Calculated properties

- B4 O8 Th1 (Pnma): hybrid DFT (HSE06) mean atomic volume 9.1 Å³ per atom
- As4 Ni3 U3 (I-43d): DFT (r2SCAN) mean atomic volume 18.1 Å³ per atom